Task: estimate the PBEsol result for TiTaGe2Si2 in C2.
Answer: lowest ω_opt(Γ) (< 0 if imaginary) 113.0 1/cm

Q: What does SevenNet-0 (machine-learned potential) give for orthorhombic GeNa₂O₄Zn in C222₁?
A: The lowest ω_opt(Γ) (< 0 if imaginary) is 50.07 1/cm.

Task: estimate the PET-OMat-S (machine-learned potential) result for tetragonal FeNiSi₂Y in I4̄m2.
Answer: lowest ω_opt(Γ) (< 0 if imaginary) 172.3 1/cm

Q: What does PBE give for β-Sn3N4 in P63/m?
A: The lowest ω_opt(Γ) (< 0 if imaginary) is 48.56 1/cm.

Task: estimate the PBE result for rhombohedral ordered GaP₀.₂As₀.₈ in R3m.
Answer: lowest ω_opt(Γ) (< 0 if imaginary) 43.50 1/cm

Task: estimate the PET-MAD-S 1.6 (machine-learned potential) result for HfSiC2 in R3m.
Answer: lowest ω_opt(Γ) (< 0 if imaginary) 145.3 1/cm

Task: estimate the PBEsol result for RbLi4La in P6/mmm.
Answer: lowest ω_opt(Γ) (< 0 if imaginary) -49.71 1/cm

Q: What does MACE-MPA-0+D3(BJ) (machine-learned potential) give for monoclinic AsBi₃Se₆ in Cm?
A: The lowest ω_opt(Γ) (< 0 if imaginary) is 29.41 1/cm.

Task: estimate the PET-OMAD-S (machine-learned potential) result for rhombohedral C₃Nb₂Ta₂ in R3m.
Answer: lowest ω_opt(Γ) (< 0 if imaginary) 67.49 1/cm

Task: estimate the PBEsol result for trigonal CNbTa in P3m1.
Answer: lowest ω_opt(Γ) (< 0 if imaginary) 148.9 1/cm

Task: estimate the CHGNet 0.3.0+D3(BJ) (machine-learned potential) result for monoclinic ordered W₀.₅Mo₀.₅O₂ in Cm.
Answer: lowest ω_opt(Γ) (< 0 if imaginary) 79.11 1/cm

Task: estimate the PET-MAD-S 1.6 (machine-learned potential) result for monoclinic N₂O₂WZr in Pc.
Answer: lowest ω_opt(Γ) (< 0 if imaginary) 124.4 1/cm

Task: estimate the PET-OMat-S (machine-learned potential) result for monoclinic C₂N₅Ti₇ in C2/m.
Answer: lowest ω_opt(Γ) (< 0 if imaginary) 180.2 1/cm

Q: What does PET-OMAD-S (machine-learned potential) give for ScInN2 in R-3m?
A: The lowest ω_opt(Γ) (< 0 if imaginary) is 145.9 1/cm.

Q: What does MACE-MPA-0+D3(BJ) (machine-learned potential) give for trigonal AlScSe₃ in P3m1?
A: The lowest ω_opt(Γ) (< 0 if imaginary) is 55.66 1/cm.

Task: estimate the PBEsol result for monoclinic AlCu₂O₄Sc in C2/m.
Answer: lowest ω_opt(Γ) (< 0 if imaginary) 90.84 1/cm, ε∞ (isotropic average) 5.972 and orientationally averaged refractive index in the long-wavelength limit 2.444